Calculated properties

formula  symmetry  case  functional  frequency at which the normalised accumulated lattice thermal conductivity reaches 50% [cm^-1]  frequency at which the normalised accumulated lattice thermal conductivity reaches 90% [cm^-1]
SnInAgSe4  Imma  at T = 300 K  r²SCAN+rVV10  24  89
Ta4Ca5O15  P-3c1  at T = 600 K  DFT-r2SCAN  54  245
Na2K4SbAs  P-6m2  at T = 300 K  r²SCAN+rVV10  36  94
ZnHgTe2  Cm  at T = 300 K  r²SCAN+rVV10  23  75
Cs2V4O9  P42/m  at 600 K  r²SCAN+U  89  558
Sn3Ba4O10  I4/mmm  at T = 600 K  DFT-r2SCAN  65  292
VLa3PbO8  Cmcm  at T = 300 K  DFT-r2SCAN  47  316
Sn2TiO4  P42/mbc  at T = 300 K  DFT-r2SCAN  41  258
IrSbS  Pca21  at T = 600 K  DFT-r2SCAN  70  114
GaSr2SiP  P21/m  at T = 600 K  r²SCAN+rVV10  47  115
Ca2MnWO6  R3  at 600 K  r²SCAN+U  61  191
α-V2O5  -  at T = 300 K  r²SCAN+rVV10  92  367
MgNiO3  R-3  at 300 K  r²SCAN+U  112  275
Tl2TiO3  Pnma  at 300 K  DFT-r2SCAN  33  374
Ga2MnSe2S2  P1  at T = 600 K  DFT-r2SCAN  40  71
Cr4OF11  C2  at T = 600 K  r²SCAN+U  80  211